Calculated properties

With PBEsol, we obtain for the (010) surface of AuCuIn2O4 (space group C2/m) (6.6 Å film) an ionization potential of 4.74 eV.
With SevenNet-0 (machine-learned potential), we obtain for a neutral lithium interstitial defect in B$_{4}$NP$_{3}$ (space group Pmm2) (32 atoms per supercell, pure elements as reference) a formation energy of 1.31 eV.
With MACE-MPA-0+D3(BJ) (machine-learned potential), we obtain for a free-standing 2D crystal of rhombohedral bismuth iodide (1-layer slab) a cleavage energy of 0.20 J/m².
Calculations on Pd$_{6}$ZnAl (space group P4/mmm) with PBEsol yield a lattice constant a of 3.855 Å, a lattice constant c of 7.665 Å, a density of 10.65 g/cm³, a mean distance to the nearest neighbour of 2.712 Å and a mean distance from Pd to its 12 nearest neighbours of 2.721 Å.